* epsilon-NTa (10-10) surface (P-62m, hexagonal), 12.0 Å thick film: PET-OMat-S (machine-learned potential) specific surface energy 2.12 J m⁻²